Computed values

Within RPBE on rescaled r²SCAN geometries, chlorine trapped by the osmium vacancy in Al1 Os1 [#221] (8 Al and 5 Os around the chlorine atom) (remark: not checked against measurements) is found to have an interstitial Cl–vacancy binding energy without zero-point correction (positive = attractive) of 4.33 eV and a Cl–vacancy binding energy (relative to interstitial Cl, positive for attraction, with r2SCAN ZPE correction) of 4.37 eV.

Cl trapped at a vacancy of Zr in ZrN [Fm-3m] (Cl next to 6 N and 4 Zr) was studied in r²SCAN (remark: not checked against measurements; the small cell strains the interstitial, raising its energy), where its interstitial Cl–vacancy binding energy without zero-point correction (positive = attractive) equals 3.42 eV and its E_b of interstitial Cl to the vacancy (with ZPE, E_b > 0 for attraction) equals 3.44 eV.

Within RPBE on rescaled r²SCAN geometries, chlorine trapped by the nickel vacancy in Al1 Ni1 [#221] (8 Al and 6 Ni around the chlorine atom) (remark: not checked against measurements; the small cell strains the interstitial, raising its energy) is found to have an interstitial Cl–vacancy binding energy without zero-point correction (positive = attractive) of 2.89 eV and a Cl–vacancy binding energy (relative to interstitial Cl, positive for attraction, with r2SCAN ZPE correction) of 2.93 eV.